DFT results

PdPS (P2_13) by GGA-PBEsol → VRH Poisson's ratio 0.343, vL (polycrystal) 5.738 km s⁻¹, isotropic aggregate VS 2.807 km s⁻¹, Debye temperature from elastic constants 371.3 K
AgTeF6 (Fm-3m) by GGA-PBEsol → VRH Poisson's ratio 0.385
BaPdSn (P2_13) by GGA-PBEsol → VRH Poisson's ratio 0.365, vL (polycrystal) 3.251 km s⁻¹, isotropic aggregate VS 1.499 km s⁻¹, Debye temperature from elastic constants 162.6 K
KHTe (P1) by GGA-PBEsol → VRH Poisson's ratio 0.359
Mn2ReCdGe2 (Cccm) by r2SCAN meta-GGA → VRH Poisson's ratio 0.284, vL (polycrystal) 4.651 km s⁻¹, isotropic aggregate VS 2.554 km s⁻¹, Debye temperature from elastic constants 324.6 K
CsCl-type LaIn by GGA-PBEsol → VRH Poisson's ratio 0.325
Pd5O8 (F-43m) by GGA-PBEsol → VRH Poisson's ratio 0.393, vL (polycrystal) 5.021 km s⁻¹, isotropic aggregate VS 2.105 km s⁻¹, Debye temperature from elastic constants 304.5 K
CdCoO2 (P4/mmm) by r2SCAN meta-GGA → VRH Poisson's ratio 0.333, vL (polycrystal) 5.801 km s⁻¹, isotropic aggregate VS 2.903 km s⁻¹, Debye temperature from elastic constants 428.2 K
Hf6PdSb (Pm-3) by PET-OMat-S (machine-learned potential) → VRH Poisson's ratio 0.287, vL (polycrystal) 3.815 km s⁻¹, isotropic aggregate VS 2.086 km s⁻¹, Debye temperature from elastic constants 251.9 K
Sr4Mn3ReSi4 (I-42m) by GGA-PBEsol → VRH Poisson's ratio 0.182, vL (polycrystal) 3.531 km s⁻¹, isotropic aggregate VS 2.200 km s⁻¹, Debye temperature from elastic constants 253.2 K
TaW7 (Pm-3) by HSE06 hybrid DFT → VRH Poisson's ratio 0.317
CaCuBi (F-43m) by GGA-PBEsol → VRH Poisson's ratio 0.242, vL (polycrystal) 3.708 km s⁻¹, isotropic aggregate VS 2.164 km s⁻¹, Debye temperature from elastic constants 248.7 K